Simulation summary

Q: What does r2SCAN+rVV10 give for CaMn2Bi2 in P-3m1 (at 300 kelvin)?
A: The lattice thermal conductivity is 4.6 W/(m K), the isotopically pure lattice thermal conductivity is 4.6 W/(m K), the lattice thermal conductivity in 100 nm grains is 3.1 W/(m K), the lattice thermal diffusivity is 3.2 mm²/s, the isochoric heat capacity is 1.45 MJ/(m³ K) and the heat capacity weighted anharmonic linewidth percent of frequency is 1.1.

Task: estimate the r2SCAN meta-GGA result for SrAgSeF in P4/nmm.
Answer: mean phonon frequency (Ag) 74 cm-1, mean phonon frequency (Sr) 125 cm-1, mean phonon frequency (Se) 126 cm-1 and mean phonon frequency (F) 247 cm-1